DFT results

With ωB97M-V/SMD//B3LYP-D4, we obtain for the intermediate in the aqueous cleavage of the Si-Si bond of Si(SiH3)2F-SiH3 (a cluster model of silicon) by HF2⁻ (3 further explicit waters, etchant at 1 mol/L, associative path; at this point: adduct) a Si-Si Wiberg bond order (bond to the leaving group) of 0.96, a charge of the central Si in Knizia's intrinsic atomic orbital scheme of 0.59 e and a leaving-silicon IAO charge of 0.38 e. Calculations on the second transition state in the aqueous oxidation of the Si-Si bond of Si(SiH3)F2-SiH3 (a cluster model of silicon) by HOCl (3 further explicit waters, etchant at 1 mol/L, multistep oxidation; at this point: Si-O forms, Si-Si breaks and O-Cl breaks) with ωB97M-V/SMD//B3LYP-D4 yield a Si-Si Wiberg bond order (bond to the leaving group) of 0.72, a charge of the central Si in Knizia's intrinsic atomic orbital scheme of 1.24 e and a leaving-silicon IAO charge of 0.34 e. Calculations on the transition state in the aqueous oxidation of the Si-Si bond of SiH-Si at a corner of a ten-atom cage cut from silicon and capped with H, as on a (111) face (a cluster model of silicon) by H2O2 (3 further explicit waters, etchant at 1 mol/L, one-step oxidation; at this point: 2 Si-O bonds form, Si-Si breaks and O-O breaks) with ωB97M-V/SMD//B3LYP-D4 yield a Si-Si Wiberg bond order (bond to the leaving group) of 0.80, a charge of the central Si in Knizia's intrinsic atomic orbital scheme of 0.01 e, a leaving-silicon IAO charge of 0.47 e and a WBI of the forming Si–O bond of 0.11. Calculations on the intermediate in the aqueous oxidation of the Si-Si bond of Si(SiH3)(OH)F-SiH3 (a cluster model of silicon) by H2O2 (3 further explicit waters, etchant at 1 mol/L, multistep oxidation; at this point: adduct) with ωB97M-V/SMD//B3LYP-D4 yield a Si-Si Wiberg bond order (bond to the leaving group) of 0.88, a charge of the central Si in Knizia's intrinsic atomic orbital scheme of 1.14 e and a leaving-silicon IAO charge of 0.30 e.